We ran HSE on a Zn atom occupying a Sn lattice site (Zn_Sn) in rutile tin dioxide (charge -1, spin 1/2, about Cs symmetry, nucleus: Sn with 6 O at 2.00 to 2.13 Å, 2.13 Å from the atom with the most spin) and found that its spin density integrated over the atom's Voronoi cell is -0.006 electrons, its integrated s spin density inside the atomic PAW sphere is -0.004 electrons, its net p-electron spin within the atom's projector augmented-wave sphere is -0.007 electrons, its integrated d spin density inside the atomic PAW sphere is -0.002 electrons and its f component of the site's PAW-sphere spin magnetisation is 0.001 electrons.